unsupported (001) nanosheet comprising 6 cationic layers of orthorhombic Pca21-ZrO2, polar axis along c, 1×2 supercell (53 Å²) with 2 OH⁻ adsorbed on the positive surface and 2 H⁺ on the negative surface, 1 Ca substituting for Zr and 1 oxygen vacancy, dopants in the outermost cation layer of the negative polar surface
functional: r2SCAN+rVV10
remark: this method missed its lab check; includes a lasting rearrangement of the host; includes a rearrangement of a face with the dopants in the middle
Ca segregation energy relative to the film center, negative when favorable: -0.832 eV per Ca